{"compound": "SrIn₄", "space_group": "I4/mmm, no. 139", "method": "DFT-r2SCAN", "ω_max(Γ) without LO-TO splitting [cm^-1]": 178, "lowest optical phonon frequency [cm^-1]": -26}
{"compound": "Ba₂IrH₄", "space_group": "I4/mmm, no. 139", "method": "DFT-r2SCAN", "net spin moment [μ_B/atom]": 0.00}
{"compound": "Cd5Te4I2", "space_group": "P-4m2", "method": "DFT-HSE06", "calculated bandgap energy [eV]": 1.86}
{"compound": "Li₂Ca₂(CO₃)₃", "space_group": "Amm2, no. 38", "method": "DFT-r2SCAN", "net spin moment [μ_B/atom]": 0.00}
{"compound": "bastnäsite-(Y) (Y(CO₃)F)", "method": "G0W0 with spin-orbit coupling", "calculated bandgap energy [eV]": 8.11}
{"compound": "PtIn8Bi2", "space_group": "P4/mmm", "method": "DFT-r2SCAN", "formation energy from the elements [eV atom⁻¹]": -0.11}
{"compound": "TlBaScBr₆", "space_group": "P2₁, no. 4", "method": "DFT-r2SCAN", "pressure coefficient of the mean refractive index [10⁻³ per GPa]": 62.19, "largest stress-optical coefficient [per TPa]": 24.27, "highest AO figure of merit for longitudinal acoustic waves [10⁻¹⁵ s³/kg]": 123.51, "Brillouin figure (n⁷p²/ρv)_max [10⁻⁹ m² s/kg]": 816.5}
{"compound": "Ga₂O₃", "space_group": "Cc, no. 9", "method": "DFT-r2SCAN", "crystallographic density Dx [g cm⁻³]": 6.04, "cohesive energy Ec [eV atom⁻¹]": 4.90, "measured": "Ga2O3 (corundum, R-3c): density 6.44 g/cm³ (calculated from unit cell); Ga2O3 (β, monoclinic, C2/m): cohesive energy 4.9031 eV per atom (0 K)"}
{"compound": "MoSe₂", "space_group": "P6₃/mmc, no. 194", "method": "DFT-r2SCAN", "average electron effective mass [m0]": 0.57, "measured": "MoSe2 (P63/mmc): electron mass 0.8 m_e (monolayer)"}
{"compound": "Tl2PtHfS4", "space_group": "I4/mcm", "method": "DFT-PBE", "calculated bandgap energy [eV]": 0.66}
{"compound": "AsNTeO₇", "space_group": "C2, no. 5", "method": "r2SCAN+D4", "net spin moment [μ_B/atom]": 0.00}
{"compound": "CsBiMgSe₃", "space_group": "Cmcm, no. 63", "method": "r2SCAN+rVV10", "crystallographic density Dx [g cm⁻³]": 5.23, "ΔE vs. competing phases [meV atom⁻¹]": 22, "cohesive energy Ec [eV atom⁻¹]": 3.30}